Simulation summary

Substitutional Li on the Mg site (Li(Mg)) in post-perovskite magnesium metagermanate (in the growth that favours it most) was studied in r²SCAN with HSE06 band edges (remark: further charges may be stable), where its formation energy with Fermi level in mid gap equals -0.07 eV.
Interstitial Y in YSc3Se6 (space group P21/m) (in the growth that favours it most) was studied in r²SCAN with HSE06 band edges (remark: further charges may be stable), where its formation energy with Fermi level at valence band top (charge +3) equals -2.57 eV.
Within r²SCAN+rVV10, Cmmm Ta5B6(010) on P63mc AlN(10-10) (remark: this method failed a lab check: work of separation) is found to have a work of separation of 3.03 J/m².
The 121Sb Mössbauer parameters of Ca4GeSb (space group C2/c, No. 15) was studied in r2SCAN, where its isomer shift against InSb (Sb) equals 1.17 mm/s, its quadrupole coupling (Sb) equals -3.09 mm/s, its field gradient Vzz (Sb) equals 7.06 ×10²¹ V/m² and its field gradient's asymmetry (Sb) equals 0.71.